{"formula": "BiB2Se6", "sg": "P21/c", "xc": "r²SCAN+rVV10", "net spin moment [μ_B/atom]": 0.0}
{"formula": "MgPd5P4", "sg": "Pnnm", "xc": "r²SCAN+rVV10", "net spin moment [μ_B/atom]": 0.0}
{"formula": "CsFeO2", "sg": "P4_2/ncm", "xc": "r²SCAN+U", "net spin moment [μ_B/atom]": 0.0}
{"formula": "TiNbVIn", "sg": "P4/mmm", "xc": "r2SCAN", "net spin moment [μ_B/atom]": 0.0}
{"formula": "Ag2ZrGa", "sg": "Fm-3m", "xc": "r2SCAN", "net spin moment [μ_B/atom]": 0.0}
{"formula": "Ru2O5", "sg": "C2/c", "xc": "r2SCAN", "net spin moment [μ_B/atom]": 0.0}
{"formula": "Cu2CTe3", "sg": "C2/m", "xc": "r²SCAN+rVV10", "net spin moment [μ_B/atom]": 0.0}
{"formula": "TiNbNi2", "sg": "P2_1/c", "xc": "r2SCAN", "net spin moment [μ_B/atom]": 0.0}
{"formula": "Y2CoVN4", "sg": "C2/m", "xc": "HSE06", "remark": "the magnetic order is undecided", "net spin moment [μ_B/atom]": 0.1}
{"formula": "PtSi", "sg": "P213", "xc": "r2SCAN", "net spin moment [μ_B/atom]": 0.0}
{"formula": "Li11MgFe12Se12S12", "sg": "C2", "xc": "r²SCAN+rVV10", "net spin moment [μ_B/atom]": 0.0}
{"formula": "Cu2IrO4", "sg": "P2/m", "xc": "r2SCAN", "net spin moment [μ_B/atom]": 0.0}
{"formula": "Al12W5O33", "sg": "C2/m", "xc": "r2SCAN", "net spin moment [μ_B/atom]": 0.0}
{"formula": "CuMoN2", "sg": "P6_3/mmc", "xc": "r2SCAN", "net spin moment [μ_B/atom]": 0.2}
{"formula": "NaInSnO4", "sg": "Pmc2_1", "xc": "HSE06", "net spin moment [μ_B/atom]": 0.0}
{"formula": "Ba6In4NOF25", "sg": "Pm", "xc": "r2SCAN", "net spin moment [μ_B/atom]": 0.0}
{"formula": "Cu4CrSe5", "sg": "P3m1", "xc": "r²SCAN+rVV10", "remark": "the magnetic order is undecided", "net spin moment [μ_B/atom]": 0.0}
{"formula": "RbFeO2", "sg": "P42/ncm", "xc": "r²SCAN+U", "net spin moment [μ_B/atom]": 0.0}
{"formula": "ScSb2", "sg": "P4/nmm", "xc": "r²SCAN+rVV10", "net spin moment [μ_B/atom]": 0.0}
{"formula": "TaFe4P2", "sg": "P4_2/mnm", "xc": "r2SCAN", "net spin moment [μ_B/atom]": 1.2}
{"formula": "LiCa12Ni5Al2O24", "sg": "R32", "xc": "r2SCAN", "remark": "the magnetic order is undecided", "net spin moment [μ_B/atom]": 0.1}
{"formula": "Ca3SiSe5", "sg": "Pbcm", "xc": "r2SCAN", "net spin moment [μ_B/atom]": 0.0}
{"formula": "Ta3Te5", "sg": "P2_1/m", "xc": "r²SCAN+rVV10", "net spin moment [μ_B/atom]": 0.0}
{"formula": "CoSc2ZrO6", "sg": "Ibca", "xc": "r²SCAN+U", "net spin moment [μ_B/atom]": 0.0}
{"formula": "V5O6", "sg": "R-3", "xc": "r²SCAN+U", "net spin moment [μ_B/atom]": 0.0}
{"formula": "GeMoO5", "sg": "Pbcn", "xc": "r²SCAN+rVV10", "net spin moment [μ_B/atom]": 0.0}
{"formula": "BiPd2ZrS6", "sg": "P-3m1", "xc": "r²SCAN+rVV10", "remark": "the magnetic order is undecided", "net spin moment [μ_B/atom]": 0.1}
{"formula": "NaVSe2", "sg": "R-3m", "xc": "r²SCAN+rVV10", "remark": "the magnetic order is undecided", "net spin moment [μ_B/atom]": 0.5}
{"formula": "Ba3YWAs5", "sg": "P2_1/c", "xc": "r2SCAN", "net spin moment [μ_B/atom]": 0.0}
{"formula": "SrCuScF6", "sg": "C2/m", "xc": "r2SCAN", "net spin moment [μ_B/atom]": 0.0}
{"formula": "CaLaO2", "sg": "R-3m", "xc": "r2SCAN", "net spin moment [μ_B/atom]": 0.0}
{"formula": "Mo7C2", "sg": "Cmc2_1", "xc": "r2SCAN", "net spin moment [μ_B/atom]": 0.0}